PET-OMat-S (machine-learned potential) predicts that In3Al2GaN6 (P31m) has a V/N of 13 Å^3/atom.
DFT (PBEsol) predicts that YInN2 (P2_1/m) (-1.5% biaxial strain parallel to (010)) has a calculated min. direct gap of 0.938 eV.